[DFT (r2SCAN)] TlAlO2 (Fd-3m): mass per unit volume = 6.84 g/cm³, energy above the convex hull of competing phases = 57 meV per atom, E_coh = 5.11 eV atom⁻¹
[DFT (PBE)] ErPt2 (No. 227): mass per unit volume = 16.49 g/cm³, energy above the convex hull of competing phases = 35 meV per atom, density of states at the Fermi level = 0.60 per eV per atom
[rev-vdW-DF2] LiTlO (P3m1): mass per unit volume = 7.80 g/cm³, energy above the convex hull of competing phases = 110 meV per atom
[r2SCAN+U] Cs2CrCl4 (cesium tetrachlorochromate(II)) (No. 15): mass per unit volume = 3.32 g/cm³, energy above the convex hull of competing phases = 55 meV per atom